DFT results

Si-substituted Pca2₁ HfO2, 6.25% of cation sites, stress-free, one quasi-random Hf30Si2O64 cell; r2SCAN+rVV10 (remark: not checked against measurements; uncertain, as one strain is very soft); BH: 196 GPa; polycrystalline shear modulus in the Hill approximation: 93 GPa
a-InGaZnO (In:Ga:Zn = 3:1:1), Ga atom (bonded to 6 O at 1.86 to 2.16 Å), defect-free, quenched sample 1; HSE06 on r2SCAN geometries (remark: such values missed their lab check; a learned potential made the glass); nuclear quadrupole coupling constant C_Q of ⁷¹Ga: -26.6 MHz